DFT results

formula, system, method, remark, photon energy at which the O K-edge absorption cross section first reaches 0.25 Mb [eV], intensity-weighted mean energy of the O K-edge absorption (528–548 eV) [eV], "E_peak (O K-edge XAS, peak 1 of 2) [eV]", position of the 2nd of 2 oxygen K-edge absorption peaks [eV]
a-InGaZnO (In:Ga:Zn = 3:1:2), "O atom (neighbours Ga at 1.83 Å (which has 4 O), Zn at 1.97 Å (4 O), In at 2.05 Å (5 O), Zn at 2.42 Å (6 O)), defect-free, melt-quenched sample 6, broadened by 1 eV, energy scale aligned to the experimental peak of ZnO", r2SCAN with a full core hole, such values missed their lab check; a learned potential made the glass, 532.16, 538.73, 535.4, 541.1